First-principles data

N2Se2Sr5 in C2/m, #12, (110) surface, 9.2 Å thick film by HSE06 => E_surf 0.53 J/m2
iron silicide (Fe3Si4) in C2/m, #12, (010) surface, 3.6 Å thick film by PBEsol => E_surf 2.11 J/m2
magnesium sulfide (MgS2) in Pa-3, #205, (110) surface, 8.6 Å thick film by HSE06 => E_surf 0.76 J/m2
hafnium copper germanide (HfCuGe2) in P4/nmm, #129, (101) surface, 10.4 Å thick film by PBEsol => E_surf 1.80 J/m2
ZnSeF in C2, (100) surface, 17.0 Å film by SevenNet-l3i5 (machine-learned potential) => E_surf 0.24 J/m2
BaAlSiF in P4/nmm, (100) surface, 12.6 Å film by r2SCAN => E_surf 0.74 J/m2
Cd2OSe in I-42d, #122, (110) surface, 3.9 Å thick film by SevenNet-0+D3(BJ) (machine-learned potential) => E_surf 0.48 J/m2
Sc4IrCu2Al intermetallic in R-3m, #166, (10-10) surface, 4.0 Å thick film by LDA (remark: doubtful: it includes the strain energy of another functional's geometry) => E_surf 1.90 J/m2
Hf2ZrCo3 intermetallic in P4/mmm, #123, (110) surface, 4.4 Å thick film by r2SCAN (remark: doubtful) => E_surf 2.03 J/m2
MgTaRh2 intermetallic in I4/mmm, #139, (100) surface, 4.2 Å thick film by PET-OMAD-S (machine-learned potential) => E_surf 1.70 J/m2
OSiZr3 in Cmcm, #63, (100) surface, 5.2 Å thick film by HSE06 (remark: doubtful: it includes the strain energy of another functional's geometry) => E_surf 2.01 J/m2
BaSr2O3 in Immm, (100) surface, 9.2 Å film by r2SCAN+D4 => E_surf 1.24 J/m2
magnesium iridium rhodium germanide (Mg4IrRhGe2) in P-6m2, #187, (11-20) surface, 10.7 Å thick film by PET-OMat-S (machine-learned potential) => E_surf 1.08 J/m2
lanthanum silver tin germanide (LaAg2SnGe) in I4mm, #107, (100) surface, 4.4 Å thick film by PET-OMAD-S (machine-learned potential) => E_surf 0.96 J/m2
lanthanum platinum germanide (LaPt2Ge) in Pnma, #62, (110) surface, 7.7 Å thick film by vdW-DF3-opt2 (remark: doubtful: it includes the strain energy of another functional's geometry) => E_surf 1.24 J/m2
Ag2Cu7 intermetallic in Immm, #71, (110) surface, 6.3 Å thick film by r2SCAN => E_surf 1.34 J/m2